{"compound": "a shorted capacitor of tetragonal (P4mm) PbTiO3 (001) between O-ended IrO2(110) electrodes", "system": "11 cation planes thick, ending in TiO2, rutile IrO2 strained to fit the film, abrupt single-domain model, at the interface that the polarization points away from", "method": "r2SCAN+rVV10", "remark": "not checked against measurements; an electrode reconstructed; the film reconstructed here", "areal density of O-O bonds [per nm²]": 1.3, "shortest length of O-O bonds [Å]": 1.47, "mean length of O-O bonds [Å]": 1.47}